Simulation summary

* amorphous In-Ga-Zn oxide (In:Ga:Zn = 1:1:2), O atom (bonded to 2 In and 2 Zn; 3.92 Å from the defect) at an O vacancy (charge +2; the missing O was bonded to 3 In and 1 Zn; nearest metals In at 2.1 Å, In at 2.2 Å, Zn at 2.4 Å, In at 2.8 Å and Zn at 3.5 Å): DFT (r2SCAN) (remark: such values missed their lab check; a learned potential made the glass; includes a lasting rearrangement of the glass; the sign means little, as η is near 1) ¹⁷O QCC (C_Q) -2.48 MHz, asymmetry parameter of the nuclear quadrupole interaction 0.93
* [Cu(C$_{2}$H$_{8}$N$_{2}$)(OH)] in aqueous solution, distorted T-shaped, singlet, ligand bound by 2 amine N; ligand, in any protonation state: ethylenediamine: ωB97M-V/SMD//B3LYP-D4 with no outer waters E(HOMO) -7.851 eV, lowest virtual orbital energy ε$_{L}$ (possibly a diffuse state) 0.892 eV, continuum solvation free energy ΔG$_{solv}$ -112.3 kJ mol⁻¹, total dipole μ$_{tot}$ 11.22 D
* EtSH adsorbed on Ge(100)-(2×1), with one Cl on each dimer atom, coverage 0.78 per nm², intact: r²SCAN+rVV10 substrate deformation energy E$_{def}$,sub 0.00 eV, E$_{def}$(adsorbate) 0.00 eV, ΔE$_{int}$ of the deformed adsorbate and slab -0.27 eV, E$_{c}$^nl contribution to E$_{ads}$ -0.17 eV
* gaseous AuCl3, name: gold trichloride: ωB97M-V without VV10//ωB97X-D3(BJ) magnitude of the dipole moment 0.56 D
* Ga-doped wurtzite ZnO with Ga on 4.17% of cation sites and charge-compensating vacancies on 2.08% of cation sites, stress-free, one quasi-random Zn45Ga2O48 cell, single domain: r²SCAN+rVV10 (remark: not checked against measurements) elastic tensor component C$_{11}$ 200 GPa, elastic tensor component C$_{12}$ 124 GPa, elastic tensor component C$_{13}$ 110 GPa, elastic tensor component C$_{33}$ 208 GPa, elastic tensor component C$_{44}$ 36 GPa
* amorphous indium gallium zinc oxide with an atomic ratio of In:Ga:Zn = 5:1:6, Zn atom (bonded to 4 O; 2.61 Å from the defect) at an O vacancy holding one H (charge +1; as H on metal; the missing O was bonded to 2 In and 2 Zn; nearest metals Zn at 2.2 Å, In at 2.2 Å, Zn at 2.6 Å, Zn at 2.6 Å and In at 2.7 Å): DFT (r2SCAN) (remark: such values missed their lab check; a learned potential made the glass) ⁶⁷Zn quadrupolar coupling constant C_Q 16.6 MHz, asymmetry parameter of the nuclear quadrupole interaction 0.23
* rutile cell of 8 TiO$_{2}$ formula units with 1 Ti replaced with Mg and 1 O atom removed, lowest arrangement found, (110) film clamped to the lattice of IrO2, space group Cm, the ideal rutile cell's axes a ≤ b, single domain at 0 K and fixed strain: DFT-PBEsol (remark: the same calculation in r2SCAN+rVV10 missed its lab check; functionals disagree on whether it's polar; for one orientation of the dopants; the cell is polar, so this may be a frozen ferroelectric's response; its symmetry isn't settled; undoped rutile TiO2 comes out much too soft) minimum principal static relative permittivity 48.3, second-largest eigenvalue of the total (electronic + ionic) dielectric tensor 75.0, lower bound on the highest principal static permittivity 84
* β-gallia, defect pair of a Mg-on-Ga substitution and interstitial Ga, charge +2, on the Ga site with 4 O at 1.84 to 1.87 Å and the Ga site with 6 O at 1.94 to 2.07 Å, atom: Mg with 6 O at 1.85 to 2.46 Å and 1 Ga at 2.55 Å, part of the defect: HSE06 ΔSCF on r²SCAN geometries (remark: such values missed their lab check, which had only other elements; the frozen core may make Mg's shifts 10 to 20% too large) Mg 2p core-level binding energy shift relative to substitutional Mg on the Ga site in charge state -1 1.94 eV
* amorphous SiO2 with 4.1 OH per nm², reaction [C2H3O2]* + AlMe3 → Me* + [C2H3O2]AlMe2 (AlMe3 = trimethylaluminium) at a full inhibitor layer of acetic acid (bound by AcOH + OH* → C2H3O2* + H2O; 3.4 per nm²), 1.45 nm² cell, gas at 10 Pa: transition-state theory on HSE06-D3(BJ)//r²SCAN+rVV10 (remark: not checked against measurements; from a constrained structure, not a true saddle; one patch of a glass that a learned potential made; the slab has a lower form; with estimated vibrations) log10[k(250 °C)/s⁻¹] for the adsorbed precursor state reacting 1.2
* gas-phase reaction SiH3(OSiMe3) → SiH2 + SiMe3(OH): ωB97M-V//PBE0-D3(BJ) (remark: not checked against measurements) ΔH(298 K) of reaction 326.2 kJ mol⁻¹, reaction Gibbs free energy at 298 K and 1 bar 281 kJ mol⁻¹, reaction Gibbs free energy at 500 K and 1 bar 247 kJ mol⁻¹, reaction Gibbs free energy at 700 K and 1 bar 213 kJ mol⁻¹
* aqueous-phase reaction of In(OH)$_{2}$(NHInF(OH)(H$_{2}$O))(H$_{2}$O) with HCl to give In(OH)$_{2}$(NH$_{2}$)(H$_{2}$O) and InFCl(OH)(H$_{2}$O), undissociated molecules at 1 mol/L in pure water, no explicit solvent: r²SCAN-D4/SMD//B3LYP-D4 (remark: checked against only a few measurements) Δ$_{r}$G(25 °C) -77.2 kJ mol⁻¹
* silicon, defect pair of a substitutional Al impurity and the Cr interstitial, charge 0, spin 5/2, about C3v symmetry, nucleus: Cr with 9 Si at 2.50 to 2.77 Å and 1 Al at 2.51 Å, part of the defect and with the most spin: r²SCAN on HSE06 geometries (remark: transition-metal guests' couplings missed their lab check; the orbital term is left out, and may be large; in a test radical the isotropic part was over 25% off the all-electron value) Fermi contact hyperfine coupling of ⁵³Cr 7.63 MHz, chromium-53 anisotropic hyperfine coupling T (A∥ = a$_{iso}$ + 2T) 0.05 MHz
* H_O (one H on an O site) in amorphous In-Ga-Zn oxide with In:Ga:Zn = 3:1:1, charge 0, with H bonded to Zn at 1.62 Å, In at 2.00 Å, and 2.62 Å from the nearest O: DFT (r2SCAN) (remark: a learned potential made the glass) Q$_{B}$(H) -0.45 e
* bare Mo(110), reaction Mo(PhEt)2 → C16H19Mo* + H* (by C-H scission; Mo(PhEt)2 = bis(ethylbenzene)molybdenum) at a full inhibitor layer of acetylacetone (enol) (bound by Hacac → C5H7O2* + ½ H2; 3.3 per nm²), less one molecule per cell,, 1.54 nm² cell: r²SCAN+rVV10 transition-state C–H distance (reacting atoms) 1.45 angstrom, transition-state H–Mo distance (reacting atoms) 1.79 angstrom, transition-state C–Mo distance (reacting atoms) 2.62 angstrom
* InAl$_{7}$N$_{8}$ in Cm, Cr-on-In substitution, an ordered alloy: DD-RSH-CAM (remark: less sure for a partly filled d or f shell; this method missed its lab check) (+1/0) defect level above the top of the valence band 2.49 eV, (+1/0) defect level below the bottom of the conduction band 2.73 eV, (0/-1) defect level above the top of the valence band 3.94 eV, (0/-1) defect level below the bottom of the conduction band 1.29 eV
* displacement of H$_{2}$O from neutral [PbF$_{2}$(H$_{2}$O)] by F⁻ in water to give the [PbF$_{3}$]⁻ anion: DLPNO-CCSD(T)/CBS//B3LYP-D4 plus ωB97M-V/SMD solvation with no outer waters (remark: the same calculation in ωB97M-V/SMD missed its lab check; the method's mean absolute error on like measurements is 9.5 log units) log10 of the complex formation constant at 25 °C 12.4